DFT results

Within r2SCAN, a Ga dangling bond (backed by three N) with added H near the interface of SiO2 on GaN(1-100) (0.6 Å into the GaN from interface 1) (remark: one site in one model; the passivant doesn't stay bonded at the defect; the defect moves or rebonds away from this site; this method missed its lab check) is found to have a O-H bond length (charge state +2) of 0.977 Å, a harmonic O-H stretch wavenumber (charge state +2) of 3588 cm-1, an anharmonic O-H stretch wavenumber (charge state +2) of 3402 cm-1, a harmonic O-D stretch wavenumber (charge state +2) of 2612 cm-1 and an anharmonic O-D stretch wavenumber (charge state +2) of 2513 cm-1.